Within mBEEF, a neutral zinc-site vacancy (V_Zn) (site 3 of 8) in Zn₈S₅SeTe₂ (P3m1) (48 atoms/cell) is found to have a calculated largest gap near EF of 1.045 eV and a calculated HOMO-LUMO gap of 0.000 eV.
Within r2SCAN, a neutral tellurium-site vacancy (V_Te) in LaTeO₄F (C2/m) (28 atoms/cell) (remark: doubtful) is found to have a calculated largest gap near EF of 1.271 eV.
CsB₂TaO₆ (Pmn2₁) was studied in SCAN0, where its calculated largest gap near EF equals 6.067 eV and its calculated HOMO-LUMO gap equals 6.067 eV.
Within HSE06, Ga₇BAs₄Sb₄ (P1) is found to have a calculated largest gap near EF of 0.586 eV and a calculated HOMO-LUMO gap of 0.586 eV.
Within r2SCAN, scandium on the barium site (Sc_Ba) (20-fold site) in orthorhombic Ba₂SiO₄ (on 1 of 8 sublattice sites) is found to have a calculated largest gap near EF of 3.265 eV and a calculated HOMO-LUMO gap of 1.257 eV.
Within DD-r²SCANH, tantalum on the niobium site (Ta_Nb) in Na₂TlNbO₄ (I4̄2m) (on 1 of 4 sublattice sites) is found to have a calculated largest gap near EF of 5.564 eV and a calculated HOMO-LUMO gap of 5.564 eV.
A neutral sulfur-site vacancy (V_S) (site 2 of 8) in Ti₂Sn₃S₈Se₂ (P3m1) (45 atoms/cell) was studied in r²SCAN0, where its calculated largest gap near EF equals 1.548 eV and its calculated HOMO-LUMO gap equals 1.548 eV.
Within r2SCAN, lithium on the copper site (Li_Cu) in 2H-YCuO₂ (on 1 of 8 sublattice sites) is found to have a calculated largest gap near EF of 2.873 eV and a calculated HOMO-LUMO gap of 2.873 eV. In experiments on undoped YCuO2 (phase not stated), the optical gap is 3.5 eV.
Within LDA, a neutral S interstitial in H8CdC4N6S4 (P-1) (46-atom cell) is found to have a calculated largest gap near EF of 2.129 eV and a calculated HOMO-LUMO gap of 2.129 eV.
Within PBEsol, KLi₃Ta₄O₁₂ (Im3̄) is found to have a calculated largest gap near EF of 3.009 eV and a calculated HOMO-LUMO gap of 3.009 eV.
Within HSE06, AgCuIn₂Te₄ (I4̄2m) is found to have a calculated largest gap near EF of 0.685 eV and a calculated HOMO-LUMO gap of 0.685 eV.
Chromium on the silver site (Cr_Ag) in chalcopyrite AgAlSe₂ (on 1 of 10 sublattice sites) was studied in HSE06 (remark: doubtful), where its calculated largest gap near EF equals 1.020 eV. Experimentally, undoped AgAlSe2 (chalcopyrite, I-42d) has a band gap of 2.55 eV.